First-principles data

We ran PBEsol on an ultrathin sheet of LuLaTe₆ (under an in-plane biaxial strain of -2.4%) and found that its mean distance to the nearest neighbour is 3.053 Å, its height between the outermost atoms is 9.322 Å, its shortest distance from Te to its first shell of neighbours is 2.972 Å and its longest distance from Te to its first shell of neighbours is 3.354 Å.
When Al₄P₃As (space group Cm) is calculated with PBEsol+D3, the hole mass (harmonic mean over directions) is 0.315 m_e.
When W₂IrAg (space group Pmm2) is calculated with PBE, the density of states within about 0.2 eV of the Fermi level is 0.674 states/eV per atom and the mean Fermi velocity is 3.833 10⁵ m/s.
We ran LDA on CaZn2PBi (space group Pmmm) and found that its calculated band gap is 0.0 eV.
When PdPtTe₂ (space group P3̄m1) is calculated with SevenNet-0 (machine-learned potential), the volume is 22 Å³/atom.
We ran PBE on Pt₂GeSi (space group P4/mmm) (under 4 GPa) and found that its volume is 15 Å³/atom.
We ran MACE-MPA-0 (machine-learned potential) on VNbO₄ (space group Pmma) and found that its shear modulus (Hill average) is 19.18 GPa and its Young's modulus (Hill average) is 53.89 GPa.
When InAlAs₂ (space group P4̄m2) (in the InAlP₂ lattice) is calculated with GW (G₀W₀@PBE), the calculated smallest direct gap is 2.110 eV.
When PbVO3 (space group P4mm) (spins alternating (100) planes) is calculated with SCAN (remark: doubtful: it includes the strain energy of another functional's geometry), the energy relative to the ferromagnetic start is -10.74 meV per V atom.
We ran r2SCAN on HfSnO₄ (space group P2₁/m) and found that its electron effective mass is 0.45 m_e.
When wurtzite cadmium sulfide is calculated with PBEsol, the hole mass (harmonic mean over directions) is 0.325 m_e. Experiment gives it a hole mass of 0.8 m_e (300 K).
We ran PBE on Ti₆IrAg (space group Pm3̄) and found that its density of states within about 0.2 eV of the Fermi level is 1.303 states/eV per atom.